Computed values

MgCrO4 (space group Cmcm)
functional: r²SCAN
electrons per atom (filled shells, Cr 3d): 3.9
band centre from the valence band top (filled shells, Cr 3d): -3.79 eV
electrons per atom (filled shells, O 2p): 4.8
band centre from the valence band top (filled shells, O 2p): -2.24 eV

SrYMgIn (space group P4mm)
functional: r²SCAN
field gradient Vzz (Sr): -2.79 ×10²¹ V/m²
field gradient's asymmetry (Sr): 0.00
quadrupole coupling size (Sr): 20.6 MHz
highest NQR line (Sr): 3.43 MHz
field gradient Vzz (Y): 4.93 ×10²¹ V/m²
field gradient's asymmetry (Y): 0.00

rhombohedral intermetallic Ca4Ag2AuZn (space group R-3m)
functional: r²SCAN
mean Bader basin volume (Ca): 14.8 Å³
mean Bader basin volume (Ag): 33.7 Å³
mean Bader basin volume (Au): 36.7 Å³
mean Bader basin volume (Zn): 31.9 Å³

orthorhombic zirconium niobium carbide ZrNb2C2 (space group Immm)
functional: r²SCAN
electrons per atom (filled shells, Zr 4d): 2.9
band centre from the Fermi level (filled shells, Zr 4d): -2.63 eV
electrons per atom (filled shells, Nb 4d): 4.0
band centre from the Fermi level (filled shells, Nb 4d): -3.05 eV
electrons per atom (filled shells, C 2p): 3.2
band centre from the Fermi level (filled shells, C 2p): -3.92 eV

triclinic SeF (space group P1)
functional: r2SCAN+rVV10
mean Bader basin volume (Se): 26.6 Å³
mean Bader basin volume (F): 16.1 Å³

hexagonal Ba2FeNbO6 (barium iron niobate) (space group P63/mmc)
functional: r2SCAN+U
electron density of states mass: 1.6 m_e
effective density of conduction states at 300 K: 4.9e+19 per cm³
distance to the next conduction band of its spin: 0.00 eV
hole mass: 9.1 m_e
hole density of states mass: 7.8 m_e
effective density of valence states at 300 K: 5.5e+20 per cm³

hexagonal Ti5Sb3P (space group P63/mcm)
functional: r²SCAN
shear modulus: 64.7 GPa
Young's modulus: 165 GPa
Poisson ratio: 0.27
density: 6.66 g/cm³
hydrostatic bulk modulus: 120 GPa
universal anisotropy index: 0.13

cubic cesium potassium gadolinium bromide Cs2KGdBr6 (space group Fm-3m)
functional: HSE06
computed band gap: 5.4 eV

tetragonal intermetallic ZrRuSn (space group P4/nmm)
functional: r²SCAN
permittivity at 633 nm (ε1): 15
permittivity at 633 nm (ε2): 14

orthorhombic iron aluminum titanium oxide FeAlTiO5 (space group Cmc21)
functional: r2SCAN+U
elastic constant (C44): 76.0 GPa
elastic constant (C55): 113 GPa
elastic constant (C66): 59.9 GPa

monoclinic calcium palladium boride CaPd3B (space group P21/m)
functional: r²SCAN
unscreened plasma energy of free electrons: 3.85 eV
least unscreened plasma energy over polarisations: 2.97 eV
sunlight absorbed by an opaque piece: 45 %
daylight through a 10 nm film: 26 %
width of hyperbolic range: 0.00 eV
mean interband ε2 from 800 to 2500 nm: 27

orthorhombic gallium vanadium sulfide GaV2S4 (space group Imm2)
functional: r²SCAN
electrons per atom (filled shells, Ga 4s): 1.7
band centre from the Fermi level (filled shells, Ga 4s): -4.29 eV
electrons per atom (filled shells, Ga 4p): 1.1
electrons per atom (filled shells, V 3d): 3.9
band centre from the Fermi level (filled shells, V 3d): -2.58 eV
electrons per atom (filled shells, S 3p): 4.5